Simulation summary

Within PBEsol, Li8Se3S (space group Pm-3m) is found to have a CBM effective mass of 0.37 mₑ. Within r2SCAN, CdInGaSe4 (space group I-4, No. 82) is found to have a CBM effective mass of 0.15 mₑ. Within mBJ, Sc3Al2InN6 (space group Cm) is found to have a CBM effective mass of 0.56 mₑ. H2CuSO5 (space group P-1) was studied in LDA+U (remark: doubtful), where its CBM effective mass equals 5.77 mₑ. Within PBE+D3(BJ), a sheet of InGaS2 (space group R3m) (3 layers) is found to have a CBM effective mass of 0.21 mₑ. AuGaGeTe4 (space group I-4, No. 82) was studied in PBE (remark: doubtful: the gap is so narrow that the bands may be inverted), where its CBM effective mass equals 0.03 mₑ. Within LDA, Li4Al3GaO8 (space group C2) is found to have a CBM effective mass of 0.47 mₑ. A 2D sheet of SnPtS4 (space group C2/m, No. 12) (2 monolayers) was studied in rev-vdW-DF2, where its CBM effective mass equals 0.52 mₑ. Cs2Pb2BrCl5 (space group I4/mmm, No. 139) was studied in PBE+D3(BJ), where its CBM effective mass equals 0.25 mₑ. Li3Ga2AlSO5 (space group P1, No. 1) was studied in PBEsol, where its CBM effective mass equals 0.39 mₑ. MgZn2Si3N6 (space group P31m) was studied in PBE, where its CBM effective mass equals 0.25 mₑ. Within PBEsol+D3, a 2D sheet of BiSbTe3 (space group Cm, No. 8) (layer number N = 1) is found to have a CBM effective mass of 0.10 mₑ. Within PBEsol, SnSiO4 (space group P2_1, No. 4) is found to have a CBM effective mass of 0.53 mₑ. Within PBE+D3(BJ), MgCd2TeS2 (space group Cc, No. 9) is found to have a CBM effective mass of 0.14 mₑ. A 2D sheet of BiPTa2O4S4 (space group Cm, No. 8) (layer number N = 1) was studied in PBE, where its CBM effective mass equals 0.66 mₑ. Al2InGaO6 (space group R3, No. 146) was studied in PBE, where its CBM effective mass equals 0.33 mₑ.